Simulation summary

TaMnFeSn [F-43m] was studied in PET-OMat-S (machine-learned potential), where its G_H equals 114.6 GPa, its isotropic Young's modulus in the Voigt–Reuss–Hill (VRH) scheme equals 292.4 GPa, its elastic constant C11 equals 362.7 GPa, its elastic constant C12 equals 143.9 GPa, its elastic constant C44 equals 118.3 GPa and its Poisson's ratio (Voigt–Reuss–Hill average) equals 0.275.